Simulation summary

Compound & Space group & Method & Formation energy [eV/atom] \\
\hline
Cu2MgSiSe4 & I-42m, No. 121 & HSE06 & -0.7 \\